## Sn4Pt4S8Te7Se in #156
DFT-LDA results
density of states N(E) averaged over approximately E_F ± 0.4 eV: 0.378 states/eV per atom